{"compound": "MgSn(AsO4)2", "space_group": "C2/m", "method": "r²SCAN", "formation energy [eV/atom]": -1.76}